Simulation summary

Task: estimate the DFT-HSE06 result for a nearest-neighbor Vac$_\text{Hf}$–Ti$_\text{Hf}$ pair in polar orthorhombic hafnium oxide (Pca2$_{1}$) (remark: Ti_Hf–v_Hf(+2) can rearrange into a lower defect; the host may rearrange around Ti_Hf–v_Hf(+2); Ti_Hf–v_Hf can rearrange into a lower defect).
Answer: metastable (+/2+) CTL above the VBM 0.77 eV and metastable (+/2+) CTL below the CBM 5.32 eV

Task: estimate the DFT-r2SCAN result for a nearest-neighbor Ga$_\text{i}$–In$_\text{Ga}$ pair in wurtzite gallium nitride (remark: the host may rearrange around In_Ga–Ga_i(-1)).
Answer: metastable (−/0) CTL above the VBM 2.39 eV

Q: What does DFT-r2SCAN give for a nearest-neighbor P$_\text{Te}$–As$_\text{Te}$ pair in zinc-blende cadmium telluride (F-43m) (remark: a lower state of As_Te–P_Te(+1) may be missing)?
A: The metastable (0/+) CTL above the VBM is 0.19 eV.

Task: estimate the DFT-HSE06 result for a nearest-neighbor Sr$_\text{Zr}$–Mg$_\text{Zr}$ pair in m-zirconia.
Answer: metastable (4−/3−) CTL above the VBM 2.11 eV and metastable (4−/3−) CTL below the CBM 3.09 eV

Q: What does DFT-r2SCAN give for a nearest-neighbor Zn$_\text{Ga}$–N$_\text{O}$ pair in IGZO (P2/m) (chemically ordered alloy)?
A: The metastable (0/+) CTL above the VBM is 0.34 eV and the metastable (−/0) CTL above the VBM is 0.57 eV.

Q: What does DFT-HSE06 give for a nearest-neighbor Si$_\text{Al}$–Hf$_\text{Al}$ pair in sapphire (alumina)?
A: The metastable (2−/−) CTL above the VBM is 6.98 eV, the metastable (2−/−) CTL below the CBM is 1.13 eV, the metastable (3−/2−) CTL above the VBM is 7.93 eV and the metastable (3−/2−) CTL below the CBM is 0.18 eV.

Task: estimate the DFT-r2SCAN result for a nearest-neighbor H$_\text{i}$–Zr$_\text{Si}$ pair in alpha-quartz silica (P3$_{2}$21).
Answer: metastable (0/+) CTL above the VBM 4.68 eV and metastable (−/0) CTL above the VBM 3.31 eV

Task: estimate the DFT-r2SCAN result for a nearest-neighbor Ge$_\text{Si}$–C$_\text{Si}$ pair in beta-silicon nitride (P6$_{3}$/m).
Answer: metastable (3−/2−) CTL above the VBM 4.73 eV

Task: estimate the DFT-r2SCAN result for a nearest-neighbor Y$_\text{Zr}$–La$_\text{Zr}$ pair in ordered Hf$_{0.5}$Zr$_{0.5}$O$_{2}$ (Pc) (chemically ordered alloy).
Answer: metastable (−/0) CTL above the VBM 0.15 eV and metastable (2−/−) CTL above the VBM 0.34 eV

Q: What does DFT-r2SCAN give for Y on Ca's site next to Y on Ca's site in CaF2 (Fm-3m) (remark: the host may rearrange around Y_Ca–Y_Ca(0))?
A: The metastable (0/+) CTL above the VBM is 6.84 eV.

Q: What does DFT-HSE06 give for Ge on Y's site next to a vacancy of Y in cubic Y2O3 (Ia-3) (remark: Ge_Y–v_Y(-4) may not be converged)?
A: The metastable (4−/3−) CTL above the VBM is 4.25 eV and the metastable (4−/3−) CTL below the CBM is 1.41 eV.

Q: What does DFT-HSE06 give for a nearest-neighbor Vac$_\text{Sb}$–Te$_\text{Sb}$ pair in cubic gallium antimonide (remark: Te_Sb–v_Sb can rearrange into a lower defect)?
A: The metastable (2−/−) CTL above the VBM is 0.52 eV and the metastable (2−/−) CTL below the CBM is 0.23 eV.

Task: estimate the DFT-HSE06 result for a nearest-neighbor O$_\text{i}$–H$_\text{i}$ pair in beta-gallium oxide (C2/m) (remark: the host may rearrange around H_i–O_i(0)).
Answer: metastable (0/+) CTL above the VBM 3.11 eV, metastable (0/+) CTL below the CBM 1.07 eV, metastable (−/0) CTL above the VBM 2.00 eV and metastable (−/0) CTL below the CBM 2.19 eV

Task: estimate the DFT-HSE06 result for a nearest-neighbor Vac$_\text{Si}$–Vac$_\text{O}$ pair in zircon-type hafnium silicate (remark: v_O–v_Si can rearrange into a lower defect).
Answer: metastable (−/0) CTL above the VBM 2.49 eV, metastable (−/0) CTL below the CBM 4.75 eV, metastable (2−/−) CTL above the VBM 2.48 eV and metastable (2−/−) CTL below the CBM 4.76 eV

Q: What does DFT-r2SCAN give for a nearest-neighbor H$_\text{i}$–O$_\text{C}$ pair in 4H-silicon carbide (P6$_{3}$mc)?
A: The metastable (2+/3+) CTL above the VBM is 0.99 eV, the metastable (0/+) CTL above the VBM is 2.44 eV and the metastable (−/0) CTL above the VBM is 2.60 eV.

Q: What does DFT-HSE06 give for N on O's site in anatase TiO2 (I41/amd)?
A: The metastable (−/0) CTL above the VBM is 1.68 eV and the metastable (−/0) CTL below the CBM is 1.97 eV.